First-principles data

r2SCAN meta-GGA gives Cl replacing C (site 2 of 2) in ordered Hf0.5Ti1.5NbC3 (C2/m) (1 in 18) (remark: doubtful) a substitution energy E_sub of 1.23 eV.
HSE06 hybrid DFT gives Cl replacing P (site 3 of 4) in monoclinic ZnP2 (1 in 16) (remark: doubtful: it includes the strain energy of another functional's geometry) a substitution energy E_sub of 0.75 eV.
DFT (PBEsol) predicts that Li replacing Pd (next to 3 Cd and 6 La) in LaPdCd (P31m) (1 in 9) has a substitution energy E_sub of 1.78 eV.
r2SCAN meta-GGA gives Ga replacing Zn in La2Pt3Zn2 (P2_1/m) (1 in 8) a substitution energy E_sub of -0.35 eV.